DFT (PBEsol) predicts that the (001) surface of TaNb2W8 (C2/m) (13.7 Å film) has a calculated VBM–CBM gap of 0.00 eV.
HSE06 hybrid DFT gives the (010) surface plane of Tl2Cu2HfSe4 (C2/m) (slab thickness = 7.7 Å) a calculated VBM–CBM gap of 1.84 eV.
rev-vdW-DF2 predicts that a two-dimensional (2D) nanosheet of SnPt2Se6 (P-31m) (2-layer slab) has a calculated VBM–CBM gap of 1.01 eV.
DFT-LDA predicts that a two-dimensional (2D) nanosheet of Ge2SeTe (P21/m) (2-layer slab) (remark: doubtful: the cells may differ in a second way, such as a distortion that only some of them made, so their differences needn't come from the stated change) has a calculated VBM–CBM gap of 0.38 eV.
PBE0 predicts that In3Al2P2As3 (Cm) has a calculated VBM–CBM gap of 2.05 eV.
HSE06 hybrid DFT gives Ti4TaAl5 (P2/m) a calculated VBM–CBM gap of 0.00 eV.
PBEsol+DMFT gives Ba3PdO4 (I4/mmm) a calculated VBM–CBM gap of 2.88 eV.
HISS gives the (11-20) surface plane of La6RhCo2 (P-31m) (slab thickness = 10.4 Å) a calculated VBM–CBM gap of 0.00 eV.
DFT-LDA gives the (100) surface plane of Ag3PSe4 (Pmn21) (slab thickness = 3.9 Å) a calculated VBM–CBM gap of 1.09 eV.
r2SCAN+SOC predicts that the (110) surface of NbV2Mo (P4/mmm) (4.3 Å film) has a calculated VBM–CBM gap of 0.00 eV.
SCAN+rVV10 gives the (11-20) surface plane of CsYbS2 (R-3m) (slab thickness = 5.9 Å) (remark: 4f levels left out) a calculated VBM–CBM gap of 2.12 eV.
r2SCAN meta-GGA gives Ag3Br3Cl2 (Cm) a calculated VBM–CBM gap of 0.00 eV.
HSE06 hybrid DFT gives the (010) surface plane of WAlO4 (Cmmm) (slab thickness = 10.0 Å) a calculated VBM–CBM gap of 0.00 eV.
MS1 gives AgFeRh4Ga2 (P4/mmm) a calculated VBM–CBM gap of 0.00 eV.
HSE06 hybrid DFT predicts that the (110) surface plane of TiWN (I41md) (slab thickness = 8.9 Å) has a calculated VBM–CBM gap of 0.00 eV.
mBEEF predicts that a (311) film of AuAl2 (about 13 Å thick, with Ga for the outermost Al) has a calculated VBM–CBM gap of 0.00 eV.
DFT (PBEsol) predicts that the (110) surface plane of ScTa4Fe5 (P4/mmm) (slab thickness = 4.3 Å) has a calculated VBM–CBM gap of 0.00 eV.
HSE06 hybrid DFT predicts that the (001) surface plane of Cu2InSn (Pmmn) (slab thickness = 14.3 Å) has a calculated VBM–CBM gap of 0.00 eV.
r2SCAN meta-GGA gives the (10-10) surface plane of ScCoGe (P-62m) (slab thickness = 22.0 Å) a calculated VBM–CBM gap of 0.00 eV.
HSE06 hybrid DFT predicts that RbSc5Te8 (C2/m) has a calculated VBM–CBM gap of 1.11 eV.
rMS-RPBEl gives Hf2Zr3Al (Amm2) a calculated VBM–CBM gap of 0.00 eV.
HSE06 hybrid DFT gives the (100) surface plane of Ni2InSn2 (Pmmn) (slab thickness = 6.6 Å) a calculated VBM–CBM gap of 0.00 eV.
r2SCAN meta-GGA gives the (110) surface plane of ZnO (I4/m) (slab thickness = 11.6 Å) a calculated VBM–CBM gap of 1.82 eV. As measured, bulk ZnO (phase not stated) has a band gap of 3.37 eV (direct, bulk, approximate).
DD-r2SCANH gives H6SeSBr2 (R3m) a calculated VBM–CBM gap of 6.46 eV.